Calculated properties

Q: What does HSE06 give for O on P's site in zinc-blende InP (F-43m) (net spin 0 μB at charge +1 and 1 μB at charge 0) (remark: such values missed their lab check)?
A: The reorganisation energy λ for q = +1, starting at the q = 0 equilibrium geometry is 0.12 eV, the Huang–Rhys factor S for relaxation in charge state +1 from the geometry of charge state 0 is 5.3, the ħΩ (charge +1, +1/0 configuration coordinate) is 20 meV, the reorganisation energy λ for q = 0, starting at the q = +1 equilibrium geometry is 0.12 eV, the Huang–Rhys factor S for relaxation in charge state 0 from the geometry of charge state +1 is 5.2 and the ħΩ (charge 0, +1/0 configuration coordinate) is 21 meV.

Q: What does HISS give for a N-on-O substitution (N_O) in alpha-quartz SiO2 (P3_221) (total magnetization (μB): 2 for q = +1, 1 for q = 0) (remark: such values missed their lab check)?
A: The reorganisation energy λ for q = +1, starting at the q = 0 equilibrium geometry is 1.57 eV, the Huang–Rhys factor S for relaxation in charge state +1 from the geometry of charge state 0 is 30, the ħΩ (charge +1, +1/0 configuration coordinate) is 44 meV, the reorganisation energy λ for q = 0, starting at the q = +1 equilibrium geometry is 1.73 eV, the Huang–Rhys factor S for relaxation in charge state 0 from the geometry of charge state +1 is 31 and the ħΩ (charge 0, +1/0 configuration coordinate) is 49 meV.

Task: estimate the HSE06 result for an Al interstitial (Al_i) in Si (total magnetization (μB): 1 for q = +2, 0 for q = +1) (remark: such values missed their lab check).
Answer: reorganisation energy λ for q = +2, starting at the q = +1 equilibrium geometry 0.01 eV, Huang–Rhys factor S for relaxation in charge state +2 from the geometry of charge state +1 0.32, ħΩ (charge +2, +2/+1 configuration coordinate) 34 meV, reorganisation energy λ for q = +1, starting at the q = +2 equilibrium geometry 0.01 eV, Huang–Rhys factor S for relaxation in charge state +1 from the geometry of charge state +2 0.31 and ħΩ (charge +1, +2/+1 configuration coordinate) 33 meV

Task: estimate the HISS result for a Ti interstitial (Ti_i) in monoclinic HfO2 (P2_1/c) (total magnetization (μB): 0 for q = +4, 1 for q = +3) (remark: such values missed their lab check).
Answer: reorganisation energy λ for q = +4, starting at the q = +3 equilibrium geometry 1.54 eV, Huang–Rhys factor S for relaxation in charge state +4 from the geometry of charge state +3 42, ħΩ (charge +4, +4/+3 configuration coordinate) 32 meV, reorganisation energy λ for q = +3, starting at the q = +4 equilibrium geometry 1.45 eV, Huang–Rhys factor S for relaxation in charge state +3 from the geometry of charge state +4 54 and ħΩ (charge +3, +4/+3 configuration coordinate) 23 meV

Q: What does HSE06 give for a Mn-on-Ga substitution (Mn_Ga) in GaN (total magnetization (μB): 3 for q = +1, 4 for q = 0) (remark: such values missed their lab check)?
A: The reorganisation energy λ for q = +1, starting at the q = 0 equilibrium geometry is 0.59 eV, the Huang–Rhys factor S for relaxation in charge state +1 from the geometry of charge state 0 is 11, the ħΩ (charge +1, +1/0 configuration coordinate) is 49 meV, the reorganisation energy λ for q = 0, starting at the q = +1 equilibrium geometry is 0.71 eV, the Huang–Rhys factor S for relaxation in charge state 0 from the geometry of charge state +1 is 13 and the ħΩ (charge 0, +1/0 configuration coordinate) is 51 meV.

Task: estimate the HISS result for a Zr-site vacancy (V_Zr) in ordered Hf0.5Zr0.5O2 (Pc) (total magnetization (μB): 0 for q = 0, 1 for q = -1) (remark: the same atoms are lower as another defect; a lower electronic state was found; from an extrapolated curve; such values missed their lab check).
Answer: reorganisation energy λ for q = -1, starting at the q = 0 equilibrium geometry 5.13 eV

Q: What does HSE06 give for an O-site vacancy (V_O) in InGaZnO4 (P2/m) (with an ordered cation distribution, O site with local environment 3 In + 1 Zn, mean neighbour distance 2.12 Å, net spin moment 0 μB when the charge is +2 and 1 μB when it is +1, in a metastable geometry when it is +2) (remark: one charge is never the lowest (negative U); from an extrapolated curve; such values missed their lab check)?
A: The reorganisation energy λ for q = +1, starting at the q = +2 equilibrium geometry is 0.88 eV and the Huang–Rhys factor S for relaxation in charge state +1 from the geometry of charge state +2 is 44.

Task: estimate the HISS result for a Zr-site vacancy (V_Zr) in baddeleyite (ZrO2) (total magnetization (μB): 0 for q = 0, 1 for q = -1) (remark: a lower electronic state was found; such values missed their lab check).
Answer: reorganisation energy λ for q = 0, starting at the q = -1 equilibrium geometry 2.85 eV

Task: estimate the r2SCAN result for a Sb-on-Si substitution (Sb_Si) in β-Si3N4 (total magnetization (μB): 0 for q = -1, 1 for q = -2) (remark: it has rearranged away from the named sites; such values missed their lab check).
Answer: reorganisation energy λ for q = -1, starting at the q = -2 equilibrium geometry 1.03 eV, Huang–Rhys factor S for relaxation in charge state -1 from the geometry of charge state -2 23, ħΩ (charge -1, -1/-2 configuration coordinate) 38 meV, reorganisation energy λ for q = -2, starting at the q = -1 equilibrium geometry 0.96 eV, Huang–Rhys factor S for relaxation in charge state -2 from the geometry of charge state -1 25 and ħΩ (charge -2, -1/-2 configuration coordinate) 32 meV

Q: What does r2SCAN give for a P-on-O substitution (P_O) in MgO (total magnetization (μB): 0 for q = +5, 1 for q = +4) (remark: it has rearranged away from the named sites; one charge is never the lowest (negative U); an unsure charge correction; such values missed their lab check)?
A: The reorganisation energy λ for q = +5, starting at the q = +4 equilibrium geometry is 2.82 eV and the reorganisation energy λ for q = +4, starting at the q = +5 equilibrium geometry is 2.14 eV.

Task: estimate the HISS result for Be on Si's site next to interstitial H in 4H-SiC (P63mc) (on the quasi-cubic site of Si, net spin 1 μB at charge 0 and 0 μB at charge -1, in a metastable form at charge -1) (remark: from an extrapolated curve; such values missed their lab check).
Answer: reorganisation energy λ for q = 0, starting at the q = -1 equilibrium geometry 0.49 eV and Huang–Rhys factor S for relaxation in charge state 0 from the geometry of charge state -1 8.4

Q: What does HISS give for a N-vacancy complex (N_Ge–V_Ge) in Ge (total magnetization (μB): 1 for q = -2, 0 for q = -3) (remark: such values missed their lab check)?
A: The reorganisation energy λ for q = -2, starting at the q = -3 equilibrium geometry is 0.12 eV, the Huang–Rhys factor S for relaxation in charge state -2 from the geometry of charge state -3 is 10, the ħΩ (charge -2, -2/-3 configuration coordinate) is 12 meV, the reorganisation energy λ for q = -3, starting at the q = -2 equilibrium geometry is 0.14 eV, the Huang–Rhys factor S for relaxation in charge state -3 from the geometry of charge state -2 is 12 and the ħΩ (charge -3, -2/-3 configuration coordinate) is 12 meV.

Q: What does DD-r2SCAN give for a Si-site vacancy (V_Si) in sinoite (Si2N2O) (μ_tot(q = -1) = 1 μB, μ_tot(q = -2) = 0 μB, q = -1 in a metastable atomic configuration) (remark: one charge is never the lowest (negative U); such values missed their lab check)?
A: The reorganisation energy λ for q = -1, starting at the q = -2 equilibrium geometry is 1.17 eV, the Huang–Rhys factor S for relaxation in charge state -1 from the geometry of charge state -2 is 17, the ħΩ (charge -1, -1/-2 configuration coordinate) is 62 meV, the reorganisation energy λ for q = -2, starting at the q = -1 equilibrium geometry is 1.22 eV, the Huang–Rhys factor S for relaxation in charge state -2 from the geometry of charge state -1 is 17 and the ħΩ (charge -2, -1/-2 configuration coordinate) is 66 meV.

Task: estimate the DD-r2SCAN result for a Si-site vacancy neighboring a F interstitial (V_Si–F_i) in zinc blende Si0.5Ge0.5 (F-43m) (ordered alloy, total magnetic moment 0 μB for q = +1 and 1 μB for q = 0) (remark: the same atoms are lower as another defect; such values missed their lab check).
Answer: reorganisation energy λ for q = +1, starting at the q = 0 equilibrium geometry 0.16 eV, Huang–Rhys factor S for relaxation in charge state +1 from the geometry of charge state 0 13, ħΩ (charge +1, +1/0 configuration coordinate) 12 meV, reorganisation energy λ for q = 0, starting at the q = +1 equilibrium geometry 0.15 eV, Huang–Rhys factor S for relaxation in charge state 0 from the geometry of charge state +1 13 and ħΩ (charge 0, +1/0 configuration coordinate) 12 meV

Task: estimate the DD-r2SCAN result for an In-site vacancy (V_In) in bixbyite In2O3 (Ia-3) (In site type: 6 × O at mean 2.19 Å, spin polarization 0 μB at q = -1 and 1 μB at q = -2, metastable minimum used for q = -1) (remark: one charge is never the lowest (negative U); a lower electronic state was found; such values missed their lab check).
Answer: reorganisation energy λ for q = -1, starting at the q = -2 equilibrium geometry 0.51 eV, Huang–Rhys factor S for relaxation in charge state -1 from the geometry of charge state -2 16, ħΩ (charge -1, -1/-2 configuration coordinate) 22 meV, reorganisation energy λ for q = -2, starting at the q = -1 equilibrium geometry 0.73 eV, Huang–Rhys factor S for relaxation in charge state -2 from the geometry of charge state -1 20 and ħΩ (charge -2, -1/-2 configuration coordinate) 30 meV

Q: What does r2SCAN give for a Ru-on-Ga substitution (Ru_Ga) in GaAs (total magnetization (μB): 0 for q = +1, 1 for q = 0) (remark: such values missed their lab check)?
A: The reorganisation energy λ for q = +1, starting at the q = 0 equilibrium geometry is 0.14 eV, the Huang–Rhys factor S for relaxation in charge state +1 from the geometry of charge state 0 is 9.4, the ħΩ (charge +1, +1/0 configuration coordinate) is 13 meV, the reorganisation energy λ for q = 0, starting at the q = +1 equilibrium geometry is 0.14 eV, the Huang–Rhys factor S for relaxation in charge state 0 from the geometry of charge state +1 is 9.5 and the ħΩ (charge 0, +1/0 configuration coordinate) is 14 meV.

Task: estimate the HISS result for a Si-site vacancy (V_Si) in hafnon (HfSiO4) (total magnetization (μB): 2 for q = -2, 1 for q = -3) (remark: one charge is never the lowest (negative U); the spin is unsure; such values missed their lab check).
Answer: reorganisation energy λ for q = -2, starting at the q = -3 equilibrium geometry 1.75 eV, Huang–Rhys factor S for relaxation in charge state -2 from the geometry of charge state -3 62, ħΩ (charge -2, -2/-3 configuration coordinate) 25 meV, reorganisation energy λ for q = -3, starting at the q = -2 equilibrium geometry 1.75 eV, Huang–Rhys factor S for relaxation in charge state -3 from the geometry of charge state -2 63 and ħΩ (charge -3, -2/-3 configuration coordinate) 24 meV

Q: What does r2SCAN give for As on O's site in β-Ga2O3 (C2/m) (on the O site with 4 Ga neighbours at a mean 2.01 Å, net spin 0 μB at charge +5 and 1 μB at charge +4) (remark: it has rearranged away from the named sites; the same atoms are lower as another defect; one charge is never the lowest (negative U); an unsure charge correction; from an extrapolated curve; such values missed their lab check)?
A: The reorganisation energy λ for q = +4, starting at the q = +5 equilibrium geometry is 1.58 eV and the Huang–Rhys factor S for relaxation in charge state +4 from the geometry of charge state +5 is 48.

Task: estimate the HISS result for a substitutional F dopant (F_C) in cubic diamond (C) (total magnetization (μB): 1 for q = +2, 0 for q = +1) (remark: may be a broken-symmetry spin state; such values missed their lab check).
Answer: reorganisation energy λ for q = +2, starting at the q = +1 equilibrium geometry 0.28 eV, Huang–Rhys factor S for relaxation in charge state +2 from the geometry of charge state +1 5.5, ħΩ (charge +2, +2/+1 configuration coordinate) 51 meV, reorganisation energy λ for q = +1, starting at the q = +2 equilibrium geometry 0.28 eV, Huang–Rhys factor S for relaxation in charge state +1 from the geometry of charge state +2 4.2 and ħΩ (charge +1, +2/+1 configuration coordinate) 68 meV